Q: What does MACE-MPA-0 (machine-learned potential) give for C2InTi4Zn [P-6m2]?
A: The energy of formation is -0.65 eV/atom.

Q: What does r²SCAN give for Zn4Si3GeN8 [P1]?
A: The energy of formation is -0.80 eV/atom.

Q: What does GGA-PBEsol give for Pt7Zn [Fm-3m]?
A: The energy of formation is -0.20 eV/atom.

Q: What does LDA give for Al5Ge3 [P1] (remark: doubtful: it includes the strain energy of another functional's geometry)?
A: The energy of formation is 0.11 eV/atom.

Task: estimate the SevenNet-l3i5 (machine-learned potential) result for Cu2InN [R-3m].
Answer: energy of formation 0.55 eV/atom

Q: What does r²SCAN+SOC give for PdRuTi4 [P4/mmm]?
A: The energy of formation is -0.52 eV/atom.

Task: estimate the r²SCAN result for Al2AsGaIn2N4 [Imm2].
Answer: energy of formation -0.56 eV/atom

Task: estimate the r²SCAN result for AgCu2Sn2 [P-6m2].
Answer: energy of formation 0.28 eV/atom

Q: What does r²SCAN+rVV10 give for NiP4Pt3Ru4 [P-43m]?
A: The energy of formation is -0.51 eV/atom.

Q: What does GGA-PBEsol give for SrZn2InSi [I4mm]?
A: The energy of formation is -0.30 eV/atom.

Q: What does r²SCAN give for AsBa2In2P3Sr [Cm]?
A: The energy of formation is -1.01 eV/atom.

Q: What does HSE06 give for Ge2HfV2Zr [I4mm]?
A: The energy of formation is -0.77 eV/atom.